DFT results

r2SCAN+rVV10 predicts that tetragonal Y₄Sb₂Te (space group I4̄2d, tetragonal) has a Bader partial charge averaged over Y sites of 1.45 e, a Bader partial charge averaged over Sb sites of -2.04 e and a Bader partial charge averaged over Te sites of -1.71 e.

r²SCAN gives tetragonal Mg₅PdPb (space group P4/mmm, tetragonal) a Bader partial charge averaged over Mg sites of 1.42 e, a Bader partial charge averaged over Pd sites of -4.20 e and a Bader partial charge averaged over Pb sites of -2.90 e.

r²SCAN gives tetragonal ordered Sc₃In₀.₂₅Al₀.₇₅ (space group P4/mmm, tetragonal) a Bader partial charge averaged over In sites of -2.40 e and a Bader partial charge averaged over Al sites of -2.38 e.

r²SCAN predicts that orthorhombic KYMo₂O₈ (space group Pbcn, orthorhombic) has a Bader partial charge averaged over K sites of 0.90 e, a Bader partial charge averaged over Y sites of 2.33 e, a Bader partial charge averaged over Mo sites of 2.75 e and a Bader partial charge averaged over O sites of -1.09 e.

r2SCAN+rVV10 predicts that monoclinic Cs₃Ce₂ScTe₆ (space group C2/m, monoclinic) has a Bader partial charge averaged over Cs sites of 0.75 e, a Bader partial charge averaged over Ce sites of 1.71 e, a Bader partial charge averaged over Sc sites of 1.74 e and a Bader partial charge averaged over Te sites of -1.24 e.

r²SCAN predicts that monoclinic Y₄Co₄Al (space group C2/m, monoclinic) has a Bader partial charge averaged over Y sites of 1.48 e, a Bader partial charge averaged over Co sites of -1.58 e and a Bader partial charge averaged over Al sites of 0.41 e.

r2SCAN+rVV10 predicts that monoclinic C₄H₁₂N₆NiS₂ (space group P2₁/c, monoclinic) has a Bader partial charge averaged over Ni sites of 0.72 e, a Bader partial charge averaged over C sites of 0.73 e, a Bader partial charge averaged over N sites of -1.00 e, a Bader partial charge averaged over H sites of 0.25 e and a Bader partial charge averaged over S sites of -0.29 e.

r²SCAN predicts that rhombohedral ordered LaIn₀.₂₅Ga₀.₇₅ (space group R3̄m, rhombohedral) has a Bader partial charge averaged over La sites of 1.20 e, a Bader partial charge averaged over In sites of -1.05 e and a Bader partial charge averaged over Ga sites of -1.25 e.

r²SCAN predicts that La2CrO2Se2 (space group P-1) has a Bader partial charge averaged over La sites of 2.00 e, a Bader partial charge averaged over Cr sites of 1.28 e, a Bader partial charge averaged over O sites of -1.35 e and a Bader partial charge averaged over Se sites of -1.29 e.

r2SCAN+rVV10 gives monoclinic MnVS₄ (space group P2/m, monoclinic) a Bader partial charge averaged over Mn sites of 1.31 e, a Bader partial charge averaged over V sites of 1.60 e and a Bader partial charge averaged over S sites of -0.73 e.

r²SCAN predicts that hexagonal La₅ZnSn₃ (space group P6₃/mcm, hexagonal) has a Bader partial charge averaged over La sites of 1.22 e, a Bader partial charge averaged over Zn sites of -0.70 e and a Bader partial charge averaged over Sn sites of -1.80 e.

r²SCAN predicts that orthorhombic CaYCu₄ (space group Imm2, orthorhombic) has a Bader partial charge averaged over Ca sites of 1.34 e, a Bader partial charge averaged over Y sites of 1.64 e and a Bader partial charge averaged over Cu sites of -0.74 e.

r²SCAN gives orthorhombic ScRuRhAl (space group Pmmm, orthorhombic) a Bader partial charge averaged over Sc sites of 1.53 e, a Bader partial charge averaged over Ru sites of -1.62 e, a Bader partial charge averaged over Rh sites of -1.60 e and a Bader partial charge averaged over Al sites of 1.69 e.

r²SCAN gives orthorhombic MgAu₂In (space group Pmmn, orthorhombic) a Bader partial charge averaged over Mg sites of 1.64 e, a Bader partial charge averaged over Au sites of -1.08 e and a Bader partial charge averaged over In sites of 0.53 e.

r²SCAN gives tetragonal Mg₈PdIn₂ (space group I4/mmm, tetragonal) a Bader partial charge averaged over Mg sites of 1.36 e, a Bader partial charge averaged over Pd sites of -4.38 e and a Bader partial charge averaged over In sites of -3.24 e.

r2SCAN+rVV10 gives TlBaNpS4 (space group I4mm) a Bader partial charge averaged over Tl sites of 0.67 e, a Bader partial charge averaged over Ba sites of 1.54 e, a Bader partial charge averaged over Np sites of 2.01 e and a Bader partial charge averaged over S sites of -1.05 e.

r²SCAN predicts that tetragonal La₂Au₂In (space group P4/mbm, tetragonal) has a Bader partial charge averaged over La sites of 1.53 e, a Bader partial charge averaged over Au sites of -1.31 e and a Bader partial charge averaged over In sites of -0.44 e.

r²SCAN predicts that rhombohedral CrMn₄Co₁₀Si₅ (space group R3̄m, rhombohedral) has a Bader partial charge averaged over Cr sites of 0.80 e, a Bader partial charge averaged over Mn sites of 0.62 e, a Bader partial charge averaged over Co sites of -0.39 e and a Bader partial charge averaged over Si sites of 0.12 e.

r2SCAN+rVV10 predicts that triclinic ZnInGaTe₂Se₂ (space group P1, triclinic) has a Bader partial charge averaged over Zn sites of 0.69 e, a Bader partial charge averaged over In sites of 0.97 e, a Bader partial charge averaged over Ga sites of 0.89 e, a Bader partial charge averaged over Te sites of -0.51 e and a Bader partial charge averaged over Se sites of -0.76 e.

r²SCAN predicts that tetragonal VCo₉Al₂ (space group P4/mmm, tetragonal) has a Bader partial charge averaged over V sites of 1.05 e, a Bader partial charge averaged over Co sites of -0.54 e and a Bader partial charge averaged over Al sites of 1.89 e.

r²SCAN predicts that rhombohedral FePd₃ (space group R3̄m, rhombohedral) has a Bader partial charge averaged over Fe sites of 0.58 e and a Bader partial charge averaged over Pd sites of -0.19 e.

r2SCAN+U gives NaCeCu2Cl8 (space group P-1) a Bader partial charge averaged over Na sites of 0.89 e, a Bader partial charge averaged over Ce sites of 2.23 e, a Bader partial charge averaged over Cu sites of 0.88 e and a Bader partial charge averaged over Cl sites of -0.61 e.

r²SCAN predicts that tetragonal Au₂ZrGe (space group P4/mmm, tetragonal) has a Bader partial charge averaged over Au sites of -0.55 e, a Bader partial charge averaged over Zr sites of 1.66 e and a Bader partial charge averaged over Ge sites of -0.55 e.

r²SCAN predicts that Hf2AuIn (space group P4/mmm) has a Bader partial charge averaged over Hf sites of 1.14 e, a Bader partial charge averaged over Au sites of -1.45 e and a Bader partial charge averaged over In sites of -0.83 e.